DFT results

AgCu2NiCl6 in P-1 | r2SCAN+U | Drude plasma energy ħΩ_p 0.95 eV | RMS Fermi velocity 1.19 ×10⁵ m/s | product of resistivity and mean free path 68.9 ×10⁻¹⁶ Ω m² | minimum plasma energy ħω_p 0.52 eV | maximum Drude plasma frequency 1.27 eV | product of bulk resistivity and mean free path (ρ0λ) along the optimal axis 42.0 ×10⁻¹⁶ Ω m²
Ti4RhIr3 in I4/mmm | r2SCAN | Drude plasma energy ħΩ_p 5.23 eV | RMS Fermi velocity 4.01 ×10⁵ m/s | product of resistivity and mean free path 7.99 ×10⁻¹⁶ Ω m² | minimum plasma energy ħω_p 4.62 eV | maximum Drude plasma frequency 6.28 eV | product of bulk resistivity and mean free path (ρ0λ) along the optimal axis 6.15 ×10⁻¹⁶ Ω m²